Computed values

LiNiAl2 (Fm-3m) / PET-OMat-S (machine-learned potential) / volume per atom 12.7 A^3/atom
Ge1 Sn1 (No. 51) / DFT (r2SCAN) / density of states within about 0.4 eV of the Fermi energy 0.077 states/eV per atom